DFT results

Compound, Symmetry, Functional, Result, experiment
Ag2CdF6, P-1, r2SCAN shifted to the HSE06 gap, refractive index at 589 nm for light polarized at 38° to b 1.65; refractive index at 589 nm in a direction 46° from the a axis 1.87; refractive index at 38° from [001] at a wavelength of 589 nm 2.26, -
AgO4Te, "P2/m, no. 10", r2SCAN+rVV10 shifted to the HSE06 gap, RI at 589 nm 1.67, -
BiCa5P2, "I4/mcm, no. 140", r2SCAN+rVV10 shifted to the HSE06 gap, refractive index for 589 nm light polarised normal to the c axis 3.29; refractive index n in the crystallographic c direction at λ = 589 nm 3.22, -
Fe2O8Ra3, "R-3m, no. 166", r2SCAN+U shifted to the HSE06 gap, RI at 589 nm 1.73, -
ilvaite (CaFe3HO9Si2), "Pnma, no. 62", r2SCAN+U shifted to the HSE06 gap, RI at 589 nm 1.38, "refractive index = 1.87 (ilvaite, at 589 nm, middle principal value)"
RaGdFe2O5, P4/mmm, r2SCAN+U shifted to the HSE06 gap, RI at 589 nm 1.74, -
AgCl6Cu2, "P-1, no. 2", r2SCAN+rVV10 shifted to the HSE06 gap, RI at 589 nm 2.76, -
Ba6Ge2N, "P2_1/c, no. 14", r2SCAN shifted to the HSE06 gap, refractive index n_b at 589 nm 3.12; refractive index at 589 nm in a direction 6° from the a axis 2.95; RI at 589 nm (close to the ab-plane normal) 3.32, -
Br4I2PdRb2, "I4/mmm, no. 139", r2SCAN+rVV10 shifted to the HSE06 gap, RI at 589 nm 2.27, -
C23H27N3O3S, "P1, no. 1", r2SCAN+rVV10 shifted to the HSE06 gap, RI at 589 nm 3.04, -
AsFSe2Sr, "P4/nmm, no. 129", r2SCAN+rVV10 shifted to the HSE06 gap, RI at 589 nm 1.74, -
Sr3ZnIrO6, C2/c, r2SCAN shifted to the HSE06 gap, RI at 589 nm 1.38, -